Simulation summary

Compound	Space group	System	Method	Remark	Result
Cu2B2Te3S	C2	-	PET-OMat-S (machine-learned potential)	-	bulk modulus 77 GPa
KVBr4Cl2	I-4m2, No. 119	-	PBEsol	doubtful	mean electronic relative permittivity 8.412; long-wavelength refractive index (mean over directions) 2.900
TiMo	Cmmm	-	r²SCAN	-	bulk modulus 184 GPa
InYTe2	R3m	on the lattice of InBiTe2	LAK	-	computed band gap 0.51 eV
MgHfAs2 (magnesium hafnium arsenide)	C2/m, No. 12	-	LDA	-	volume 19.7 Å³/atom
RbMgAsBr5Cl	P1	-	PBEsol	-	shear modulus (Hill average) 6.20 GPa; Young's modulus (Hill average) 16.28 GPa; highest zone-centre vibration of the computed cell 285.5 cm⁻¹; energy of mixing from RbMgAsCl6 and RbMgAsBr6 in the P312 structure -0.247 meV/atom; Poisson's ratio (Hill average) 0.314; longitudinal speed of sound in a polycrystal 2.587 km/s
MoFe2ScN (molybdenum iron scandium nitride)	P4/mmm, No. 123	-	r²SCAN	not the ground state	net moment 0.85 μB/atom
Ca2WS5 (calcium tungsten sulfide)	C2, No. 5	-	r²SCAN	-	volume 26.5 Å³/atom
intermetallic MgInZr8Ag2	I4/mmm, No. 139	-	PBEsol	doubtful: it relaxed to a cell whose proportions differ from the given one's by over 8%	density of states within about 0.4 eV of the Fermi level 0.919 states/eV per atom; shear modulus (Hill average) 27.65 GPa; Young's modulus (Hill average) 75.15 GPa; elastic constant C11 104.0 GPa; elastic constant C12 74.10 GPa; elastic constant C13 85.71 GPa
ZrRu2N3 (zirconium ruthenium nitride)	P4/mmm, No. 123	-	WC	-	net moment 0.09 μB/atom
BAl3Sb4	R3m, No. 160	under 1 GPa	LDA	-	density of states within about 0.2 eV of the Fermi level 0.034 states/eV per atom
intermetallic Mg4ZnAl	I422, No. 97	-	PBEsol	-	bulk modulus 48 GPa